When tetragonal VPd2Pt (P4/mmm) (under biaxial strain of -1.6% in the (100) plane) is calculated with rSCAN, the density of states within about 0.2 eV of the Fermi level is 0.887 states/eV per atom, the mean Fermi velocity is 2.872 10⁵ m/s, the spin polarisation near the Fermi level is 71.23 % and the largest spin moment on one atom is 1.641 μB.
We ran r2SCAN on YTiN2 (R-3m) (on the lattice of YHfN2) and found that its density of states within about 0.2 eV of the Fermi level is 0.389 states/eV per atom and its mean Fermi velocity is 4.959 10⁵ m/s.
When Nb4N5 (I4/m) (-0.8% biaxial strain in the (001) plane) is calculated with LDA, the density of states within about 0.2 eV of the Fermi level is 0.207 states/eV per atom.
We ran r2SCAN on tetragonal AgCuIn (I4mm) (remark: doubtful: it relaxed to a cell whose proportions differ from the given one's by over 8%) and found that its density of states within about 0.2 eV of the Fermi level is 0.225 states/eV per atom and its mean Fermi velocity is 13.35 10⁵ m/s.
We ran AM05+U on V2CO (I41/amd) and found that its density of states within about 0.2 eV of the Fermi level is 0.842 states/eV per atom.
We ran r2SCAN on orthorhombic La4AsTe3 (Cmmm) and found that its density of states within about 0.2 eV of the Fermi level is 0.497 states/eV per atom.
We ran LDA on TaIr5 (Cmmm) (+1.5% biaxial strain in the (001) plane) and found that its density of states within about 0.2 eV of the Fermi level is 0.654 states/eV per atom.
We ran HISS on PtAg2Cu (Cmmm) and found that its density of states within about 0.2 eV of the Fermi level is 0.238 states/eV per atom and its mean Fermi velocity is 10.71 10⁵ m/s.
We ran AM05 on monoclinic Ti2VMoC4 (P2/m) and found that its density of states within about 0.2 eV of the Fermi level is 0.401 states/eV per atom.
When tetragonal NiAu2Zn (P4/mmm) is calculated with LAK, the density of states within about 0.2 eV of the Fermi level is 0.272 states/eV per atom and the mean Fermi velocity is 5.870 10⁵ m/s.
When tetragonal CSi3 (P-4m2) is calculated with HSE06, the density of states within about 0.2 eV of the Fermi level is 0.046 states/eV per atom.
When cubic ScNi4Cu (F-43m) (external pressure of 6 GPa) is calculated with r2SCAN+rVV10, the density of states within about 0.2 eV of the Fermi level is 0.961 states/eV per atom.
When NbMo (Amm2) is calculated with WC, the density of states within about 0.2 eV of the Fermi level is 0.657 states/eV per atom.
We ran WC on tetragonal ordered CuSn0.5Si0.5P2 (I-4) and found that its density of states within about 0.2 eV of the Fermi level is 0.490 states/eV per atom.
When AuInSn (P4/nmm) is calculated with LDA, the density of states within about 0.2 eV of the Fermi level is 0.387 states/eV per atom.
We ran PBEsol on rhombohedral BaAuZn2 (R-3m) (fixed BaPdZn2 cell) and found that its density of states within about 0.2 eV of the Fermi level is 0.683 states/eV per atom and its mean Fermi velocity is 5.194 10⁵ m/s.
When cubic ScZrMo4 (F-43m) is calculated with SCAN, the density of states within about 0.2 eV of the Fermi level is 0.725 states/eV per atom.
We ran r2SCAN on Ti2TaMo2 (R-3m) and found that its density of states within about 0.2 eV of the Fermi level is 1.079 states/eV per atom, its Drude plasma energy (mean over directions) is 4.036 eV, its Drude plasma energy (in the basal plane) is 3.974 eV, its Drude plasma energy (along c) is 4.158 eV, its resistivity times mean free path, ρλ (mean over directions) is 9.833 10⁻¹⁶ Ω m² and its resistivity times mean free path, ρλ (in the basal plane) is 10.07 10⁻¹⁶ Ω m².
We ran optB88-vdW on hexagonal SrCd2Ag3 (P6/mmm) and found that its density of states within about 0.2 eV of the Fermi level is 0.315 states/eV per atom.
When tetragonal Ni5SbTe2 (I4/mmm) is calculated with r2SCAN, the density of states within about 0.2 eV of the Fermi level is 0.650 states/eV per atom.
When tetragonal SrRhSn (P4/nmm) (uniaxial strain ε = +3% along [110]) is calculated with PBEsol, the density of states within about 0.2 eV of the Fermi level is 0.840 states/eV per atom, the energy relative to the unstrained cell is 4.580 meV/atom and the uniaxial stress, positive in tension is 1.458 GPa.
When rhombohedral AgInSn (R-3m) is calculated with HSE06, the density of states within about 0.2 eV of the Fermi level is 0.349 states/eV per atom.
We ran PBEsol on orthorhombic MgAgAl (Cmcm) and found that its density of states within about 0.2 eV of the Fermi level is 0.292 states/eV per atom, its Drude plasma energy (mean over directions) is 6.296 eV and its resistivity times mean free path, ρλ (mean over directions) is 12.89 10⁻¹⁶ Ω m².
When ScGeSe3 (Cmc21) (+1% biaxial strain in the (010) plane, other dimensions held) is calculated with r2SCAN, the density of states within about 0.2 eV of the Fermi level is 0.241 states/eV per atom.